r2SCAN+rVV10 run on amorphous HfO2 with 6.7 F per nm², reaction Ru(tmm)(CO)3 → Ru(tmm)(CO)2* + CO (Ru(tmm)(CO)3 = tricarbonyl(trimethylenemethane)ruthenium), 1.19 nm² cell (remark: one patch of a glass that a learned potential made; the slab has a lower form) finished: bond distance of the new Ru-F bond in the final state = 2.20 Å